{"formula": "PbHfCl₆", "sg": "P-31c", "xc": "r2SCAN+rVV10", "average volume per atom [A^3/atom]": 27.9}
{"formula": "lanthanum lutetium oxide", "sg": "R3c", "case": "temperature: 300", "xc": "Boltzmann equation in PET-MAD, on a structure that the potential relaxed and DFT didn't", "proportion of lattice thermal conductivity due to interband phonon tunnelling at 300 K (Boltzmann transport, machine-learned interatomic potential) [%]": 4, "relative contribution of four-phonon processes to the scattering of heat-carrying modes at 300 K, from the Boltzmann transport equation with a machine-learned potential [%]": 4, "phonon mean free path at which the normalized cumulative κL reaches 0.5 (BTE with an MLFF, T = 300 K) [nm]": 66.0}
{"formula": "ThAu₂", "sg": "P6/mmm", "xc": "isotropic Eliashberg theory in PBEsol", "isotropic Migdal–Eliashberg critical temperature [K]": 0.0}
{"formula": "Zr₂Nb₅", "sg": "I4/mmm", "xc": "anisotropic Eliashberg theory in PBEsol", "Tc (aniso. Eliashberg) [K]": 14.9}
{"formula": "Zr₅Pb₃Sb", "sg": "P6₃/mcm", "xc": "r²SCAN", "energy width of the hyperbolic regime [eV]": 0.00, "C*": 5, "L* value": 72, "color coordinate a*": 4, "CIELAB yellow-blue coordinate b*": -3, "minimum ħω_p over polarizations [eV]": 2.05}
{"formula": "TiCu₄Sn", "sg": "F-43m", "xc": "r2SCAN+rVV10", "computed Eg [eV]": 0.00}
{"formula": "La₂NiPdI", "sg": "Cm", "xc": "r²SCAN", "calculated density [g cm⁻³]": 6.72, "energy above the convex hull of competing phases [meV per atom]": 41, "cohesive energy Ec [eV/atom]": 4.48, "DOS at the Fermi level [per eV per atom]": 0.55}
{"formula": "(C4H5O2N3)(NH3)", "sg": "P1", "xc": "HSE06+D3", "formation energy [eV/atom]": -0.42}